First-principles data

With r2SCAN meta-GGA, we obtain for orthorhombic Ba2UO3N in Immm, No. 71 an average electron effective mass of 0.96 m₀.
With r2SCAN meta-GGA, we obtain for Y3RuO6 in R-3 an average electron effective mass of 7.90 m₀.
Calculations on orthorhombic VIBr3 in Pmn21, No. 31 with r²SCAN+U+rVV10 yield an average electron effective mass of 4.70 m₀.
With HSE06 hybrid DFT, we obtain for 3R-tantalum diselenide an average electron effective mass of 1.90 m₀.
Calculations on orthorhombic Zr6CI14 in Cmce, No. 64 with r²SCAN+rVV10 yield an average electron effective mass of 1.00 m₀.
With r²SCAN+U, we obtain for Li2Mo(PO4)2 in Cc an average electron effective mass of 17.00 m₀.
With r2SCAN meta-GGA, we obtain for perovskite SrHfS3 in Pnma an average electron effective mass of 0.46 m₀.
Calculations on Tl2WI2Cl4 in C2/m with r²SCAN+U+rVV10 yield an average electron effective mass of 2.30 m₀.
Calculations on C10H8BrNO2 in P-1 with r²SCAN+rVV10 yield an average electron effective mass of 4.80 m₀.
With r²SCAN+U, we obtain for triclinic manganese(II) titanate (MnTiO3) in P-1, No. 2 an average electron effective mass of 4.70 m₀.
Calculations on monoclinic PbBi2O4 in C2/m, No. 12 with r²SCAN+rVV10 yield an average electron effective mass of 0.83 m₀.
With r²SCAN+rVV10, we obtain for trigonal Sb2Se2BrCl in P3m1, No. 156 an average electron effective mass of 0.34 m₀.
With r²SCAN+rVV10, we obtain for rhombohedral NaTbSe2 in R-3m, No. 166 an average electron effective mass of 0.49 m₀.
Calculations on orthorhombic magnesium metagermanate (MgGeO3) in Pmma, No. 51 with r2SCAN meta-GGA yield an average electron effective mass of 0.36 m₀.
Calculations on monoclinic Zn2WO4 in C2/c, No. 15 with r²SCAN+U yield an average electron effective mass of 0.95 m₀.
Calculations on monoclinic cuprous sulfate (Cu2SO4) in C2/c, No. 15 with r2SCAN meta-GGA yield an average electron effective mass of 0.77 m₀.